Simulation summary

* α-cristobalite SiO2(101) with 4.9 single silanols per nm², band of the Si-O stretch of OH bonded to Si (mixed with the bend of OH bonded to Si; motion of the slab's own bonds; 4 modes per cell) at the reacting site before the step O-H* + Hf(NEtMe)4 → O-Hf(NEtMe)3* + HNEtMe, 1.6 nm² cell: PBEsol (remark: not checked against measurements) out-of-plane IR intensity per cell 300 km/mol
* Al2O3 on InGaZnO4 (both amorphous), In atom (bonded to 6 O at 2.08 to 2.42 Å; 3.3 Å from the defect's centre; 4.4 Å into the amorphous InGaZnO4 from the interface) at a Ga vacancy with added 2 H (charge -1; 2.0 Å into the amorphous InGaZnO4 from the interface) in a stack: PBEsol ΔSCF on HSE06 geometries (remark: atoms' shifts narrowly missed their lab check; one small model of the interface; includes a wider rearrangement of the stack; a lower structure may be missing) EB(In 3d, with defect) − EB(In 3d, same atom without defect) -0.31 eV, initial-state In 3d binding energy shift relative to the same atom in the defect-free structure -0.35 eV, final-state contribution to the In 3d core-level shift relative to the same atom without the defect 0.04 eV
* ZnO, vacancy–H defect pair (V(O)–H(i)), net spin 0 μB at charge +3 and 1 μB at charge +2, in a metastable form at charge +2: HISS (remark: one charge is never the lowest (negative U); the pair isn't bound at some charges; from an extrapolated curve; such barriers missed their lab check, and real ones can be far lower) Eb,n (classical, CC diagram, q = +3 before capture) 0.00 eV, Marcus-theory energy barrier to electron capture, initial charge +3 0.01 eV, Marcus barrier for hole capture in charge state +2 0.35 eV
* ferroelectric orthorhombic (Pca2_1) HfO2 with 1.56% uncompensated oxygen vacancies (per O site), (111) film at +2% biaxial strain, Hf32O63 cell, single domain, axis 1 the long one and 3 along the polarization as counted from fluorite: LDA (remark: not checked against measurements) C44 90 GPa, C55 85 GPa, C66 128 GPa
* surface reaction RhCl(PF3)2(ads) + AlI2(ads) → Rh(PF3)2(ads) + AlClI2(ads) on Al/Rh-terminated RhAl(110): harmonic transition-state theory on r²SCAN+rVV10//rev-vdW-DF2 (remark: the same calculation in rev-vdW-DF2 missed its lab check on barriers; a pose with a barely broken bond is lower; only an estimate, as no saddle converged) log10 of the reverse rate constant in s⁻¹ at 300 °C, per site at unit coverages 5.5
* an antiparallel bilayer of HfS2 sliding from AbC AcB to AbC BaC stacking, under a vertical pressure of 2 GPa, sites lettered from the bottom, anions in capitals: r²SCAN+rVV10 (remark: not checked against measurements) unit-cell parameter frozen at the single-layer value 3.627 Å, change in electrostatic potential difference across the slab (vacuum above minus vacuum below) -71.0 mV, switchable P_2D (half the absolute change in vertical dipole per area) 0.314 pC/m, barrier height along the sliding path 22.85 meV per unit cell, sliding barrier per area ΔE/A 2.005 meV/Å^2, τ_max for interlayer sliding 479 MPa
* the gas-phase dissociative electron attachment e⁻ + RhF5 → RhF4⁻ + F: ωB97M-V//ωB97X-D3(BJ) (remark: not checked against measurements) reaction threshold energy from thermochemistry at 0 K -3.73 eV
* cubic Sc2O3 [#206], C substituting for O (C(O)): r²SCAN (remark: the spin is unsure) number of unpaired electrons in the +4 charge state 0.0, number of unpaired electrons in the +3 charge state 1, number of unpaired electrons in the +2 charge state 2, number of unpaired electrons in the +1 charge state 1, number of unpaired electrons in the 0 charge state 0.0, number of unpaired electrons in the -1 charge state 1
* Si2Cl6 adsorbate on the clean (111) surface of iridium, coverage 0.98 per nm², intact: vdW-DF2 (remark: the same calculation in r2SCAN+rVV10 missed its lab check; at best metastable, as a reacted form is lower in r2SCAN+rVV10) adsorption energy (negative if bound) -0.52 eV
* MgO [Fm-3m], vacancy of Mg next to a vacancy of O, charge -1, spin 1/2, about C4v symmetry, nucleus: Mg with 5 O at 2.02 to 2.14 Å, 3.12 Å from the atom with the most spin, mean of 4 alike: r²SCAN on HSE06 geometries (remark: the isotropic part lacks core polarization) isotropic part of the ²⁵Mg hyperfine tensor -14.4 MHz, ²⁵Mg axial hyperfine parameter b (A∥ = a + 2b) -1.58 MHz
* cubic SrTiO3 [Pm-3m], interstitial Ni: r²SCAN with HSE06 band edges + a polaron self-interaction correction (remark: a lower state may be missing; less sure for a partly filled d or f shell; the host's gap is unsure) (+2/+1) level relative to the valence band maximum 2.56 eV, (+2/+1) level's depth below the conduction band minimum 0.77 eV
* non-crystalline In–Ga–Zn oxide with [In]:[Ga]:[Zn] = 2:1:1, O atom (bonded to 3 In and 1 Ga; to 2 In, 1 Ga and 1 Zn without the defect; 2.55 Å from the defect) at an O vacancy holding two H (charge 0; as two H on metals; the missing O was bonded to 3 In and 1 Zn; nearest metals In at 2.0 Å, In at 2.2 Å, In at 2.3 Å, Zn at 3.1 Å and Ga at 3.6 Å): LAK on r²SCAN geometries (remark: such values missed their lab check; a learned potential made the glass) nuclear quadrupole coupling constant C_Q of ¹⁷O 2.23 MHz
* splitting of chemisorbed CH3NH2 into adsorbed CH3NH and a hydrogen adatom on Al-terminated RuAl(100): rev-vdW-DF2 (remark: this method missed its lab check) ETS − E(gas-phase reactant) -0.13 eV
* cyclo[CCHCHCHCH] adsorbed on Al-terminated γ-TiAl(110): rev-vdW-DF2 sum of net atomic Bader charges over the adsorbate -2.43 e, adsorption-induced work function change at a coverage of one adsorbate per 1.37 nm² -0.24 eV, highest harmonic vibrational frequency of the adsorbate 3111 cm⁻¹
* gaseous GeBrI2, name: bromodiiodogermyl radical: ωB97M-V//ωB97X-D3(BJ) (remark: not checked against measurements; probably a little low, as the bonds to iodine come out too short) vertical electron affinity (VEA) 3.01 eV, anion VDE 4.15 eV
* Ag incorporated at one Si lattice site in the surface plane of CoSi(100) with mixed Co–Si termination: rev-vdW-DF2 height h of Ag above the top atoms of the bare surface 0.51 Å, off-site displacement of Ag 0.53 Å, distance between Ag and the closest Co atom 2.57 Å, distance between Ag and the closest Si atom 2.75 Å, Bader charge on Ag -0.09 e, maximum relaxation distance of any host atom 0.11 Å
* aqueous cleavage of the Si-O bond of Si(OH)3-OCH3 (a cluster model of deposited SiO2) by HF2⁻, 3 further explicit waters, etchant at 1 mol/L, associative path: LC-ωPBE-D3(BJ)/SMD//B3LYP-D4 (remark: this method missed its lab check) G_rel of the reactant complex (RC) at 25 °C, with the infinitely separated reactants set to zero 11.4 kJ/mol, ΔG at 25 °C from the separated reactants to the first transition state (Si–F bond formation with hydrogen transfer) 48.0 kJ/mol, G_rel of the 1st intermediate (adduct, T = 25 °C, referenced to separated reactants) 30.2 kJ/mol, Gibbs free energy of the second transition state (H transfer) relative to the separated reactants at 25 °C 57.8 kJ/mol, ΔG(separated reactants → adduct Int2) at 25 °C 23.9 kJ/mol, Gibbs free energy of TS3 (Si-O bond cleavage) relative to the separated reactants at 25 °C 27.3 kJ/mol
* gaseous VOF, name: fluorooxovanadium: binary-encounter-Bethe (BEB) theory on Hartree-Fock orbitals with an ωB97M-V threshold (remark: not checked against measurements; Hartree-Fock's electronic state may differ from DFT's) Maxwellian-averaged ionization rate coefficient at an electron temperature of 2 eV 1.3e-16 m³/s, Maxwellian-averaged ionization rate coefficient at an electron temperature of 3 eV 1e-15 m³/s, Maxwellian-averaged ionization rate coefficient at an electron temperature of 5 eV 6.6e-15 m³/s, Maxwellian-averaged ionization rate coefficient at an electron temperature of 10 eV 3.6e-14 m³/s
* Ni substituting for one Ir atom at a depth of 0.3 Å in Al/Ir-terminated IrAl(110): rev-vdW-DF2 height h of Ni above the top atoms of the bare surface -0.32 Å, off-site displacement of Ni 0.06 Å, distance between Ni and the closest Al atom 2.44 Å, distance between Ni and the closest Ir atom 2.90 Å, Bader charge on Ni -0.83 e, maximum relaxation distance of any host atom 0.05 Å
* wurtzite GaN [P63mc], Li on Ga's site, charge +1, spin 3/2, about Cs symmetry, nucleus: Li with 4 N at 1.95 to 2.20 Å, part of the defect, 2.13 Å from the atom with the most spin: HSE06 (remark: a lower, rearranged state exists; the ground state is unsure) smallest-magnitude principal value of the ⁷Li hyperfine tensor -1.52 MHz, intermediate-magnitude principal component of the ⁷Li HFC tensor -2.13 MHz, ⁷Li principal hyperfine coupling constant of largest magnitude -3.94 MHz
* wurtzite ZnO with Mg on 25% of the cation sites, with the dopants confined to every second basal plane, stress-free, Zn36Mg12O48 cell, uniform polarization reversal through the layered hexagonal structure: LDA Ps along c (ΔP/2) 85.4 μC/cm2
* 4H-SiC [P63mc], Au on Si's site, on the 2b site with 4 C neighbours at a mean 1.89 Å: r²SCAN (remark: the spin is unsure) number of unpaired electrons in the +2 charge state 1, number of unpaired electrons in the +1 charge state 2, number of unpaired electrons in the 0 charge state 3, number of unpaired electrons in the -1 charge state 2, number of unpaired electrons in the -2 charge state 1, number of unpaired electrons in the -3 charge state 0.0
* free-standing (101) slab of polar orthorhombic (Pca21) HfO2 with 12 cation layers, polar axis c, 1×2 cell, with 1 × (O²⁻ added on the positive face and O²⁻ taken off on the negative face) per 73 Å² cell: one-shot HSE06 on r²SCAN+rVV10 orbitals and geometries (remark: not checked against measurements) specific surface energy (mean of both faces) 1.76 J/m2, E − E(bulk monoclinic P21/c) 405.4 meV per cation, energy of the uncleaved crystal above the bulk monoclinic phase (space group P21/c) 71.9 meV per cation, energy change relative to the bare film per pair of surface charges added (negative = favorable) -2.643 eV, ΔIP vs. bare film (bulk VBM reference, mean of both surfaces) 0.10 eV
* reaction AlH3(NH3)(g) + e⁻ → AlH3⁻(g) + NH3⁺(g) + e⁻: ωB97M-V//ωB97X-D3(BJ) (remark: not checked against measurements) reaction threshold energy from thermochemistry at 0 K 10.98 eV